First-principles data

harmonic transition-state theory on optB88-vdW//rev-vdW-DF2 run on the reaction N2H4* → 2 NH2* on Ru(0001) precovered with 1.3 hfac per nm², 1.59 nm² cell, hfac: hexafluoroacetylacetonate (remark: the same calculation in rev-vdW-DF2 missed its lab check on clean surfaces' barriers; any barrier to entering the layer is left out) finished: common logarithm of the reaction probability per surface collision from the gas phase at 300 °C, layer blocking not included = 0.0
harmonic transition-state theory on RPBE//rev-vdW-DF2 run on reaction MoO2(acac)2* → MoO2(CH3C(O)CC(CH3)O)(acac)* + H* on Mo(110) precovered with 1.1 acac per nm², 1.75 nm² cell, acac: acetylacetonate (remark: the barrier may be far too high, as the path may not begin at the reactant's lowest pose; the search may have missed a lower arrangement of the layer; may be too fast, as any rise to the separated fragments isn't counted) finished: common logarithm of the reaction probability per surface collision from the gas phase at 300 °C, layer blocking not included = 0.0
harmonic transition-state theory on rev-vdW-DF2 run on surface reaction HCOOH* → COOH* + H* over Rh(211) in the presence of 1.7 adsorbed acac groups per nm², 1.78 nm² cell, acac: acetylacetonate (remark: this method missed its lab check on clean surfaces' barriers; any barrier to entering the layer is left out; no saddle, as the path falls straight to the products) finished: common logarithm of the reaction probability per surface collision from the gas phase at 300 °C, layer blocking not included = 0.0
harmonic transition-state theory on optB88-vdW//rev-vdW-DF2 run on *HCHO → *HCO + *H on CH2CHCH2*-precovered Ir(111), 2.9 CH2CHCH2* nm⁻², 1.03 nm² cell (remark: the same calculation in rev-vdW-DF2 missed its lab check on clean surfaces' barriers; any barrier to entering the layer is left out; the saddle is mainly another motion than the bond's breaking) finished: common logarithm of the reaction probability per surface collision from the gas phase at 300 °C, layer blocking not included = 0.0